According to HSE06, Cu_{Si} in beta-silicon carbide (3C polytype, charge +1, spin 1, about C3v symmetry, nucleus: C with 4 Si at 1.88 to 1.89 Å, 4.76 Å from the atom with the most spin, mean of 6 alike) has an isotropic ¹³C hyperfine coupling constant of 5.57 MHz, a ¹³C anisotropic hyperfine parameter b (A∥ = a + 2b) of 2.19 MHz, a Voronoi atomic spin population ρ of 0.038 electrons, a l = 0 projected spin population in the atom's PAW sphere of 0.002 electrons and a PAW-sphere p spin population of the atom of 0.022 electrons.